{"compound": "Sn3CoNi12", "space_group": "No. 123", "method": "PBEsol+DMFT", "largest screened d-shell local moment in the paramagnetic phase [μ_B]": 1.517, "maximum equal-time d-shell moment [μ_B]": 1.834}
{"compound": "HfCrIr6", "space_group": "No. 123", "method": "MACE-MPA-0 (machine-learned potential)", "single-crystal elastic constant C44 [GPa]": 207.3, "Poisson's ratio νH in the Hill approximation": 0.256, "polycrystalline longitudinal sound velocity [km/s]": 5.297, "transverse sound velocity vt of the polycrystalline aggregate [km/s]": 3.032, "Debye temperature ΘD from the average sound velocity [K]": 408.4}
{"compound": "C6F4BrNO", "space_group": "No. 4", "method": "HSE06+D3(BJ)", "remark": "doubtful: it includes the strain energy of another functional's geometry", "formation energy per atom [eV atom⁻¹]": -0.4}
{"compound": "Mg2Mn2S3Te", "space_group": "No. 8", "system": "parallel spin configuration", "method": "PBEsol", "cell volume per atom [Å³/atom]": 24}
{"compound": "CsRb3P2Br10", "space_group": "No. 25", "system": "under 0.5 GPa pressure", "method": "DD-PBE0+SOC", "calculated energy band gap [eV]": 4.2}
{"compound": "CsGaTe2", "space_group": "No. 40", "method": "HSE06", "density [g cm⁻³]": 3.927, "average nearest-neighbour interatomic distance [Å]": 2.947, "cell parameter a [Å]": 6.848, "b-axis length [Å]": 14.06, "⟨d⟩ from the Ga site to its 4 NNs [Å]": 2.635}
{"compound": "HfZrSi2C4", "space_group": "P3m1", "system": "+4.5% biaxial strain in the (0001) plane", "method": "PET-OMAD-S (machine-learned potential)", "strain energy [meV per atom]": 47.79, "average in-plane stress (tensile positive) [GPa]": 12.04}
{"compound": "PtCo3Al4", "space_group": "No. 123", "system": "uniaxial strain ε = +0.75% along [110]", "method": "r2SCAN", "cell volume per atom [Å³/atom]": 12}
{"compound": "Cu2ZnSiTe2Se2", "space_group": "Fmm2", "system": "at 8 GPa", "method": "GW (G₀W₀@HSE06)", "calculated energy band gap [eV]": 1.1}
{"compound": "Co2Pd3Ni3", "space_group": "No. 47", "method": "r2SCAN", "remark": "without LO-TO splitting", "ω_max(Γ) [cm-1]": 254}
{"compound": "In4Se3", "space_group": "Pnnm", "system": "+1.8% shear strain between [010] and [001]", "experiment": "unstrained In4Se3 (Pnnm): band gap = 0.65 eV (approximate)", "method": "HSE06", "calculated energy band gap [eV]": 0.7}
{"compound": "Fe6Co2Pt3Ni", "space_group": "No. 38", "system": "biaxial ε∥ = +1.5%, (100) plane", "method": "EAM (force field)", "strain energy [meV per atom]": 0.991, "average in-plane stress (tensile positive) [GPa]": 0.677}